First-principles data

At the vdW-DF-C09 level, a neutral Se interstitial in Ge4SSeTe2 in Pm (under -1.5% of biaxial strain in the (010) plane (on the ordered crystal's own axes), 32-atom cell, from the pure elements) (remark: doubtful: it includes the strain energy of another functional's geometry) shows a formation energy of 1.73 eV.
According to PBE+D3, neutral V(O) (site 1 of 4) in monoclinic ordered Ge0.5Si0.5O2 in Pc (vs. pure elements, 24 atoms/cell) (remark: doubtful: it includes the strain energy of another functional's geometry) has a formation energy of 3.64 eV.
According to PET-MAD-S 1.6 (machine-learned potential), neutral V(Ta) in trigonal TaSi2 in P3212 (in the silicon-rich limit, using a cell of 27 atoms) has a formation energy of 2.32 eV.
According to DFT-LDA, neutral F(i) in rhombohedral AgCrSe2 in R3m (biaxially strained by +1% in the (0001) plane, supercell of 28 atoms, pure-element chemical potentials) (remark: doubtful: it includes the strain energy of another functional's geometry) has a formation energy of -2.28 eV.
At the r²SCAN level, a neutral Al vacancy in InAlPAs in P3m1 (36-atom cell, from the pure elements) (remark: doubtful) shows a formation energy of 4.39 eV.
According to MACE-MPA-0 (machine-learned potential), neutral Bi(Te) (next to 2 Bi and 1 Sb) in a sheet of BiSbTe3 (vs. pure elements, 20 atoms/cell) has a formation energy of 0.69 eV.
At the BLYP level, neutral V(S) in thenardite (Na2SO4) in Fddd (vs. pure elements, 28 atoms/cell) (remark: doubtful: it includes the strain energy of another functional's geometry) shows a formation energy of 12.65 eV.
At the PBE+D3 level, a neutral Rb vacancy in RbKH2 in R-3m (28-atom cell, from the pure elements) (remark: doubtful: it includes the strain energy of another functional's geometry) shows a formation energy of 3.08 eV.